Compound	Case	Theory	Remark	Calculated mean energy of the minority-spin In p level in the gap (above the valence band edge) [eV]	Calculated bottom of the minority-spin In p level in the gap (above the valence band edge) [eV]	Calculated top of the minority-spin In p level in the gap (above the valence band edge) [eV]	Filling of the minority-spin In p level in the gap [%]	Share on In of the minority-spin In p level in the gap [%]
hexagonal SiC (4H, P6₃mc) with 1.3×10²¹ In atoms/cm³ occupying 2.78% of the C positions	periodic array of neutral dopants, site beside 4 Si (hexagonal), at the undoped r2SCAN lattice, site symmetry 3m, no spin-orbit coupling	TASK on r2SCAN geometries	not checked against measurements; another form is close in energy, and other methods may prefer it	1.76	1.24	2.51	72	32
3C-SiC (F-43m) with In on 0.926% of the C sites (4.5×10²⁰ cm⁻³)	periodic array of neutral dopants, at the undoped r2SCAN lattice, no spin-orbit coupling	TASK on r2SCAN geometries	not checked against measurements	1.62	1.56	1.68	67	31